CuAu-I InAlAs$_2$; a calculation of effective masses (r²SCAN on HSE06's structure, without spin-orbit coupling); m*$_{DOS}$,e 0.09 m₀; m*$_{DOS}$,h 0.95 m₀; average effective mass of holes 0.41 m₀; minimum energy separation to the next conduction band for states near the CBM 0.76 eV; electron effective mass in the lightest direction 0.08 m₀; electron effective mass in the heaviest direction 0.14 m₀
cinnabar (HgS) (P3$_1$21, No. 152); r²SCAN+rVV10; m*$_{DOS}$,e 0.59 m₀; m*$_{DOS}$,h 4.50 m₀; minimum energy separation to the next conduction band for states near the CBM 1.88 eV; electron effective mass in the lightest direction 0.36 m₀; electron effective mass in the heaviest direction 0.70 m₀; energy of the lowest opposite-spin conduction state above the conduction band minimum 0.00 eV [lab value: HgS (β, F-43m): electron mass 0.028 m_e]
InAlTe2 (I4/mcm); a calculation of effective masses (r²SCAN on HSE06's structure, without spin-orbit coupling); m*$_{DOS}$,e 0.39 m₀; m*$_{DOS}$,h 0.74 m₀; average effective mass of holes 0.36 m₀; minimum energy separation to the next conduction band for states near the CBM 1.86 eV; electron effective mass in the lightest direction 0.39 m₀; electron effective mass in the heaviest direction 0.40 m₀
Mg$_3$MoO$_6$ (R-3, No. 148); a calculation of effective masses (r²SCAN on HSE06's structure, without spin-orbit coupling); m*$_{DOS}$,e 8.43 m₀; m*$_{DOS}$,h 9.79 m₀; average effective mass of holes 6.86 m₀; minimum energy separation to the next conduction band for states near the CBM 0.00 eV; electron effective mass in the lightest direction 2.90 m₀; electron effective mass in the heaviest direction 3.60 m₀
NaInS$_2$ (R-3m, No. 166); r²SCAN+rVV10, without spin-orbit coupling, at 300 K; m*$_{DOS}$,e 0.93 m₀; m*$_{DOS}$,h 5.28 m₀
CdGaAlSe$_4$ (I-4, No. 82); a calculation of effective masses (r²SCAN on HSE06's structure, without spin-orbit coupling); m*$_{DOS}$,e 0.19 m₀; m*$_{DOS}$,h 3.77 m₀; average effective mass of holes 1.35 m₀; minimum energy separation to the next conduction band for states near the CBM 1.43 eV; electron effective mass in the lightest direction 0.17 m₀; electron effective mass in the heaviest direction 0.27 m₀
MgSnP$_2$ (I-42d, No. 122); a calculation of effective masses (r²SCAN on HSE06's structure, without spin-orbit coupling); m*$_{DOS}$,e 0.18 m₀; m*$_{DOS}$,h 0.79 m₀; average effective mass of holes 0.62 m₀; minimum energy separation to the next conduction band for states near the CBM 0.12 eV; electron effective mass in the lightest direction 0.19 m₀; electron effective mass in the heaviest direction 0.19 m₀
Sr3P2O2S6 (P-3); a calculation of effective masses (r²SCAN on HSE06's structure, without spin-orbit coupling); m*$_{DOS}$,e 1.94 m₀; m*$_{DOS}$,h 6.17 m₀; average effective mass of holes 1.99 m₀; minimum energy separation to the next conduction band for states near the CBM 0.52 eV; electron effective mass in the lightest direction 1.50 m₀; electron effective mass in the heaviest direction 2.28 m₀
Sn$_3$GeO$_8$ (P3$_2$21, No. 154); r2SCAN meta-GGA; m*$_{DOS}$,e 0.36 m₀; m*$_{DOS}$,h 22.52 m₀; minimum energy separation to the next conduction band for states near the CBM 1.61 eV; electron effective mass in the lightest direction 0.34 m₀; electron effective mass in the heaviest direction 0.39 m₀; energy of the lowest opposite-spin conduction state above the conduction band minimum 0.00 eV
SbSe$_2$ (C2/m, No. 12); a calculation of effective masses (r²SCAN on HSE06's structure, without spin-orbit coupling); m*$_{DOS}$,e 0.64 m₀; m*$_{DOS}$,h 1.13 m₀; average effective mass of holes 0.40 m₀; minimum energy separation to the next conduction band for states near the CBM 0.17 eV; electron effective mass in the lightest direction 0.19 m₀; electron effective mass in the heaviest direction 1.30 m₀
MgSb$_2$O$_6$ (P-31m, No. 162); r2SCAN meta-GGA; m*$_{DOS}$,e 0.34 m₀; m*$_{DOS}$,h 10.94 m₀; minimum energy separation to the next conduction band for states near the CBM 3.29 eV; electron effective mass in the lightest direction 0.32 m₀; electron effective mass in the heaviest direction 0.40 m₀; energy of the lowest opposite-spin conduction state above the conduction band minimum 0.00 eV
In$_2$S$_5$ (C2/c, No. 15); a calculation of effective masses (r²SCAN on HSE06+D3's structure, without spin-orbit coupling); m*$_{DOS}$,e 0.39 m₀; m*$_{DOS}$,h 1.82 m₀; average effective mass of holes 1.95 m₀; minimum energy separation to the next conduction band for states near the CBM 0.00 eV; electron effective mass in the lightest direction 0.32 m₀; electron effective mass in the heaviest direction 0.49 m₀
orthorhombic CaHfO$_3$; r2SCAN meta-GGA; m*$_{DOS}$,e 0.92 m₀; m*$_{DOS}$,h 2.19 m₀; minimum energy separation to the next conduction band for states near the CBM 0.10 eV; electron effective mass in the lightest direction 0.71 m₀; electron effective mass in the heaviest direction 1.31 m₀; energy of the lowest opposite-spin conduction state above the conduction band minimum 0.00 eV
HgGa$_4$Sb$_4$Te (R3m, No. 160); a calculation of effective masses (r²SCAN on HSE06's structure, without spin-orbit coupling); m*$_{DOS}$,e 0.02 m₀; m*$_{DOS}$,h 0.77 m₀; average effective mass of holes 0.32 m₀; minimum energy separation to the next conduction band for states near the CBM 0.31 eV; electron effective mass in the lightest direction 0.02 m₀; electron effective mass in the heaviest direction 0.03 m₀
chalcopyrite MgSnAs$_2$ (I-42d, No. 122); r²SCAN, without spin-orbit coupling, at 300 K; m*$_{DOS}$,e 0.10 m₀; m*$_{DOS}$,h 0.66 m₀
irarsite (IrAsS) (P2$_1$3, No. 198); r²SCAN, without spin-orbit coupling, at 300 K; m*$_{DOS}$,e 0.65 m₀; m*$_{DOS}$,h 3.29 m₀